Pb4SnS3Se2 (space group I4/mmm), -1% uniaxial strain along [110] by GGA-PBEsol -> E(ε) − E(0) 1.264 meV/atom, applied uniaxial stress (σ > 0 for tension) -1.510 GPa
Co3Pt2 (space group P-3m1, No. 164), -0.75% biaxial strain in the (0001) plane by EAM (force field) -> atomic volume 12.8 Å³/atom